DFT results

SevenNet-l3i5 (machine-learned potential) run on TiIrCoAl (space group F-43m) finished: arithmetic mean of the Voigt and Reuss shear moduli = 23.85 GPa, E_Hill = 68.75 GPa, stiffness matrix element C11 = 197.9 GPa, stiffness matrix element C12 = 195.0 GPa, stiffness matrix element C44 = 72.52 GPa, Poisson's ratio νH in the Hill approximation = 0.442
DFT (PBEsol) run on Be2Mg3Se5 (space group R3m) finished: ΔEf = -0.96 eV/atom
hybrid DFT (HSE06) run on Ti4WCo3 (space group P4/mmm) finished: near-Fermi-level density of states (DOS, window half-width ≈ 0.2 eV) = 0.589 states/eV per atom
DFT (r2SCAN) run on Br4 Cl2 K2 Ti1 (space group I4/mmm) finished: ΔEf = -1.89 eV/atom
DD-r2SCANH run on F6 Na1 Sc1 Sr1 (space group P312) finished: computed minimum direct energy gap = 13.09 eV
DFT (PBEsol) run on Hg1 S3 Zn2 (space group R3m) finished: lowest zone-center optical phonon frequency (negative if imaginary) = 34.21 cm⁻¹
PET-OMat-S (machine-learned potential) run on β-cristobalite silica (space group I-42d), under +1.2% shear between [110] and [001] finished: strain energy = 0.266 meV/atom, τ = 0.411 GPa
DFT (PBEsol) run on Co2 Sn1 Zn1 (space group Fm-3m), biaxially strained by +2.4% in the (110) plane, cell otherwise fixed (remark: without LO-TO splitting) finished: top zone-centre optical mode = 219 cm⁻¹